H-decorated V_S near the interface between amorphous HfO₂ and monolayer WS₂, located in the single layer of WS₂, 1.5 Å off interface #1 | TASK (remark: one site in one model; the passivant doesn't stay bonded at the defect; its depth differs with its charge; the same calculation in HSE06 missed its lab check) | thermodynamic charge transition level ε(+1/0) relative to the valence band maximum of monolayer WS₂: 1.34 eV